Compound  Case  Method  Remark  Isotropic HFCC of ⁸⁹Y [MHz]  A_dip(⁸⁹Y) (A∥ = A_iso + 2A_dip) [MHz]
cubic yttrium oxide  Y-site Fe, charge +1, spin 2, on the Y site with 6 O at a mean 2.28 Å, about Ci symmetry, nucleus: Y with 6 O at 2.22 to 2.39 Å, 3.43 Å from the atom with the most spin, mean of 2 alike  PBEsol on HSE06 geometries  hardly checked against measurements for such a metal; the isotropic part lacks core polarization  -2.17  -0.35